Ta$_2$Nb$_3$CN$_4$ (space group P-6m2) by BEEF-vdW => formation energy per atom -0.94 eV/atom
TaSi (space group I4$_1$md) by RPA@r2SCAN => formation energy per atom -0.11 eV/atom
VPt (space group Pm-3m) by DFT (PBEsol) => formation energy per atom -0.20 eV/atom
Ti$_2$Mo$_2$GeSi (space group P4mm) by DFT (r2SCAN) => formation energy per atom -0.48 eV/atom
SrSnTe$_2$ (space group Cm) by DFT (PBEsol) => formation energy per atom -0.99 eV/atom
BaCaY4O8 (space group F-43m) by hybrid DFT (HSE06) => formation energy per atom -3.50 eV/atom
Ti2Al (space group Immm) by rSCAN (remark: doubtful: it includes the strain energy of another functional's geometry) => formation energy per atom -0.32 eV/atom
Au$_2$In (space group I4/mmm) by hybrid DFT (HSE06) (remark: doubtful: it includes the strain energy of another functional's geometry) => formation energy per atom -0.17 eV/atom
Li$_2$ZnSiS$_4$ (space group I-42m) by hybrid DFT (HSE06) => formation energy per atom -1.11 eV/atom
CdMg5S4Te2 (space group P3m1) by hybrid DFT (HSE06) => formation energy per atom -1.20 eV/atom
ordered W$_{0.5}$Mo$_{0.5}$Si (space group P2$_1$/m) by hybrid DFT (HSE06) => formation energy per atom -0.25 eV/atom
Sc$_2$Ni$_2$Si (space group Immm) by vdW-DF2 => formation energy per atom -0.64 eV/atom
NaLiZnO$_2$ (space group P3m1) by RPA@r2SCAN => formation energy per atom -1.79 eV/atom
Cs$_3$H$_2$F (space group P-3m1) by PET-MAD-S 1.6 (machine-learned potential) => formation energy per atom -1.12 eV/atom
MgCd$_2$HgSeTe$_3$ (space group Cm) by AM05 => formation energy per atom -0.47 eV/atom
V2Si (space group I4/mcm) by r2SCAN+SOC => formation energy per atom -0.47 eV/atom